{"compound": "Ca3Al3N5", "space_group": "P-1", "system": "(10-1) surface", "method": "DD-RSH-CAM, as a correction to r²SCAN", "IP (DD-RSH-CAM) [eV]": 4.07, "DD-RSH-CAM electron affinity [eV]": -0.31}